Computed values

Formula, Space group, System, Theory, Result
Rb4BaSrAg2, R3m, -, anisotropic Eliashberg theory in PBEsol, critical temperature within the anisotropic Migdal–Eliashberg formalism 0.0 K
Li2Ce3P2O4, "I4/mmm, No. 139", temperature: 300, "Boltzmann equation in PET-OMat, on a structure that the potential relaxed and DFT didn't", "off-diagonal share of the lattice thermal conductivity at 300 K in an MLIP-based BTE calculation 4 %; 4-phonon scattering normalised by total scattering for heat-transporting modes at 300 K (phonon Boltzmann equation, MLFF) 6 %; phonon mean free path at 50% cumulative lattice thermal conductivity at 300 K (BTE, machine-learning potential) 12.4 nm"
CsPdPtSe3, "C2/m, No. 12", -, r2SCAN+rVV10, volume 28 Å³/atom
CsSrGaH6, F-43m, -, r2SCAN+rVV10, volume 17 Å³/atom
BaPtSn, "P-6m2, No. 187", -, GGA-PBEsol, net spin moment 0.0 μB/atom
Ba2Pd4Sb2S, P-3m1, "wavelength: 633, thickness: 10", "PBEsol, from the optical spectrum", intraband plasma frequency 3.41 eV
Bi2SnI2, "R-3m, No. 166", -, vdW-DF3-opt2, net spin moment 0.0 μB/atom
LaGaSiO, "P4/nmm, No. 129", -, r²SCAN, volume 19 Å³/atom